Computed values

PBE+U predicts that a substitutional Sn impurity at the As site in NiAs<sub>2</sub>O<sub>4</sub> [P4<sub>2</sub>/mbc] (1 in 8) (remark: doubtful: the moment doesn't fit the electron count, so bands are partly filled on this k-mesh) has a M<sub>tot</sub> per cell of 7.764 μB and a largest single-site spin moment (m<sub>max</sub>) of 1.738 μB. DFT-PBEsol predicts that As substituting for Si (site 4 of 4) in Ni3IrSi4 [Pm] (1 in 16) has a density of states within about 0.4 eV of the Fermi energy of 0.302 states/eV per atom. DFT-PBE predicts that the (11-20) face of ordered Cd<sub>0.6</sub>Hg<sub>0.4</sub>S<sub>0.6</sub>Se<sub>0.4</sub> [R3m] (4.3 Å film) has an E<sub>vac</sub> − E<sub>CBM</sub> of 4.10 eV. DFT (r2SCAN) gives ordered Hf<sub>0.5</sub>Ti<sub>0.5</sub>GeSi [F222] a density of states within about 0.4 eV of the Fermi energy of 0.324 states/eV per atom.